TlInN₂ (space group P3m1, trigonal) (+2% equibiaxial strain in (101̄0), other strain components zero) was studied in DFT (PBE), where its energy difference ΔE with respect to the unstrained lattice equals 9.512 meV/atom and its average in-plane stress (tensile positive) equals 4.100 GPa.
HfSn₃Se₈ (space group P3̄m1, trigonal) (under biaxial strain of -2.4% in the (0001) plane) was studied in PET-OMat-S+D3(BJ) (machine-learned potential), where its mean atomic volume equals 24.8 Å³ per atom.
Ga₂NP (space group P3m1, trigonal) (-3.6% equibiaxial strain in (0001), other strain components zero) was studied in DFT (PBE), where its electronic density of states near the Fermi level (within about 0.2 eV) equals 0.082 states/eV per atom.
Within DFT (PBE), GaSb (space group P-6m2) is found to have an electronic density of states near the Fermi level (within about 0.2 eV) of 0.492 states/eV per atom and an average v_F of 11.00 10⁵ m/s.
Mg₂SiGeO₆ (space group Cm, monoclinic) was studied in DFT (PBEsol), where its mean atomic volume equals 9.7 Å³ per atom.
Within rigid-ion Morse (force field), SnGeSi₂O₈ (space group P1, triclinic) (uniaxially strained by -0.8% along [001]) is found to have an energy difference ΔE with respect to the unstrained lattice of 0.476 meV/atom and a tension-positive uniaxial stress of -1.065 GPa.
LaBiAl2O6 (space group I-42m) (+3.6% biaxial strain in the (001) plane) was studied in r2SCAN meta-GGA, where its energy difference ΔE with respect to the unstrained lattice equals 25.77 meV/atom and its average in-plane stress (tensile positive) equals 10.16 GPa.
Within PET-OMAD-S (machine-learned potential), LiAlPBr (space group R3m) (remark: without LO-TO splitting) is found to have a highest optical phonon frequency at Γ of 530 cm⁻¹.
As measured, unstrained SiC (4H, P63mc) has an electronic permittivity of 6.56 (in the basal plane) and a refractive index of 2.64 (at 600 nm). Within DFT (PBEsol), 4H-silicon carbide (+3.6% shear, axes [112̄0] and [11̄00]) is found to have a lowest optical-branch frequency at the BZ center (negative for an imaginary mode) of 185.4 cm⁻¹, a mean electronic dielectric constant ε_∞ of 7.226 and a directionally averaged long-wavelength refractive index of 2.688.
In the lab, unstrained CdTe (zincblende, F-43m) shows a static permittivity of 10.2 (300 K). hexagonal cadmium telluride (-3% equibiaxial strain in (0001), other strain components zero) was studied in DFT (PBE) (remark: doubtful), where its static dielectric constant κ equals 11.2.
Within DFT-LDA, NaLiTa₂O₆ (space group Pmm2, orthorhombic) is found to have a formation energy per atom of -2.98 eV/atom.
Mn₂Fe₃PdNi₄ (space group P4mm, tetragonal) (uniaxially strained by +0.5% along [110]) was studied in DFT (PBE), where its net magnetization equals 1.84 Bohr magnetons per atom.